compound & system & theory & remark & desorption energy of both gaseous products [eV] \\
\hline
monoclinic ZrO$_2$(001) carrying 7.5 bridging OH groups per nm² & etch step *Zr + *OH + HF(g) + H2O(g) → *Zr-F + H2O(g) + H2O(g) (HF turning OH into H2O, with H2O as the proton's relay), lateral cell size: 1.07 nm² & HSE06-D3(BJ)//r2SCAN+rVV10 & not checked against measurements; a better way to the gas may need less & 1.18 \\